{"formula": "single Zn-for-B substitution adjacent to adsorbed atomic hydrogen in a monolayer of hexagonal BN in vacuum", "xc": "HSE06", "remark": "such sites, shapes and spins missed their lab check", "distance from H to the nearest Zn atom, charge state q = -2 [Å]": 1.60, "net Bader charge of H in the -2 charge state [e]": -0.53}